Calculations on the neutral O vacancy (site 4 of 4) in Ba3TaTi2O9 [P4/mmm] (30-atom cell) with PBE yield a mean outward shift of the defect site's first shell of neighbours of 0.189 Å and a largest shift of a host atom of 0.189 Å.
Calculations on the neutral Co vacancy (site 2 of 2) in Co3NiSi8 [Pmmm] (24-atom cell) with PBE yield a mean outward shift of the defect site's first shell of neighbours of -0.076 Å and a largest shift of a host atom of 0.114 Å.
With PBEsol, we obtain for a neutral Sb vacancy (next to 1 Ga and 3 In) in CuPt-ordered InGaSb2 [R3m] (28-atom cell) a mean outward shift of the defect site's first shell of neighbours of -0.372 Å and a largest shift of a host atom of 0.678 Å.
Calculations on neutral antisite Cd on the Zn sublattice in CdMgZn2Se4 [P-42m] (32-atom cell) with PBE yield a mean outward shift of the defect site's first shell of neighbours of 0.160 Å and a largest shift of a host atom of 0.160 Å.
With PBE, we obtain for a neutral Na vacancy in NaCuO [I4/mmm] (36-atom cell) a mean outward shift of the defect site's first shell of neighbours of 0.163 Å and a largest shift of a host atom of 0.197 Å.
Calculations on a neutral Nb vacancy in TiNbB4 [P-3m1] (54-atom cell) with r²SCAN yield a mean outward shift of the defect site's first shell of neighbours of -0.048 Å and a largest shift of a host atom of 0.052 Å.
With r²SCAN, we obtain for a neutral Si vacancy (site 2 of 2) in Hf2IrPtSi2 [Pmc21] (24-atom cell) a mean outward shift of the defect site's first shell of neighbours of -0.084 Å and a largest shift of a host atom of 0.221 Å.
With r²SCAN, we obtain for the neutral Ga vacancy in MgScGaO4 [Imma] (28-atom cell) a mean outward shift of the defect site's first shell of neighbours of 0.279 Å and a largest shift of a host atom of 0.316 Å.